Calculated properties

With r²SCAN+rVV10, we obtain for TaSe3(001) deposited on ferroelectric orthorhombic HfO2(110) (remark: this method failed a lab check: work of separation) a work of separation of 0.579 J/m².